formula & space group & functional & maximum phonon frequency [cm^-1] & first moment of the normalized phonon density of states [cm^-1] & Debye temperature from the mean phonon frequency [K] & largest phonon band gap [cm^-1] & zero-point vibrational energy (ZPVE) [meV atom⁻¹] & gravimetric heat capacity at constant volume (298 K) [J g⁻¹ K⁻¹] \\
\hline
MnZnY$_2$O$_6$ & P2$_1$/c, #14 & r2SCAN+U & 675 & 347 & 665 & 0 & 64.5 & 0.492 \\